Simulation summary

Within PBEsol, As(Te) in GaAgSeTe [I2_12_12_1] (1 in 8) is found to have a ΔE_sub of 0.87 eV.